Computed values

rev-vdW-DF2 gives the band of the symmetric Si-Cl stretch of Cl bonded to Si (mixed with the skeletal bend at SiH bonded to two Cl and O; one mode per cell) at the reacting site after the step O-H* + SiHCl3 → O-SiHCl2* + HCl on amorphous SiO$_{2}$ with a surface OH density of 4.1 nm⁻² (cell covering 1.5 square nanometres) (remark: such values missed their lab check in r2SCAN+rVV10; one small patch, and a learned potential made the glass; the product may have lower forms; less sure, as it couples to atoms that were held) a harmonic wavenumber of 484 cm-1.
r2SCAN+rVV10 gives a loss peak (mostly the Ge-H stretch of GeH bonded to three Si) in the infrared difference spectrum (after less before, reacting groups only, field normal to the surface, 20 cm-1 line width) of the step BH3(g) + H* → BH2* + H2(g) (at a surface Ge atom next to Si) on H-covered Si(001)-2×1 (2.4 nm² cell) (remark: the product may have lower forms) a harmonic wavenumber of 2071 cm-1.